{"formula": "a Ga vacancy near the interface of pseudomorphic In0.5Ga0.5As on InP(001)", "case": "2.3 Å into the In0.5Ga0.5As from interface 1, at a site bonded to 4 As", "xc": "hybrid DFT (HSE06)", "remark": "one site in one model; one charge is only metastable; the defect moves or rebonds away from this site; not converged with the cell's size; this method missed its lab check; includes rebonding", "defect transition level above the valence band of In0.5Ga0.5As for charge +1 → 0, without lattice relaxation after the transition [eV]": 0.96, "reorganization energy in the final charge state, q = +1 → 0 [eV]": 0.30, "defect transition level above the valence band of In0.5Ga0.5As for charge 0 → +1, without lattice relaxation after the transition [eV]": 0.42, "reorganization energy in the final charge state, q = 0 → +1 [eV]": 0.25, "configuration coordinate displacement ΔQ for the +1/0 transition [amu^½ Å]": 6.7}